Calculated properties

Mo (Im-3m), free-standing wire, 0.6 nm across and running along [111],, 5-atom repeat unit, axial transport at 300 K | PBEsol + non-self-consistent spin-orbit coupling on rescaled r2SCAN geometries (remark: not checked against measurements) | conductance in the ballistic limit 6.00 G₀ | area-normalized ballistic conductance 1.64 ×10¹⁵ S/m² | ballistic G/A as a fraction of the bulk value 1.28 | bulk-normalized conductivity (CRTA, same τ as bulk) 0.913